When the (110) face of orthorhombic Tl$_{2}$Cu$_{2}$SnTe$_{4}$ (thallium copper tin telluride) (Fmm2) is calculated with r²SCAN+rVV10, the E$_{vac}$ − E$_{VBM}$ is 5.10 eV.
We ran r2SCAN on the (20$\bar{1}$) face of monoclinic Bi$_{7}$Ta$_{3}$O$_{18}$ (bismuth tantalum oxide) (C2/m) and found that its E$_{vac}$ − E$_{VBM}$ is 4.67 eV.
When the (111) surface of fluorite CdF2 (Fm-3m) is calculated with r2SCAN, the E$_{vac}$ − E$_{VBM}$ is 8.61 eV. In experiments on CdF2 (Fm-3m), the ionisation energy is 11.7 eV (photoemission threshold, Ar-sputtered and annealed surface, UPS).
We ran r2SCAN on the (201) orthorhombic Tb$_{2}$(CN$_{2}$)NBr surface (Cmmm) (remark: 4f levels left out) and found that its E$_{vac}$ − E$_{VBM}$ is 4.54 eV.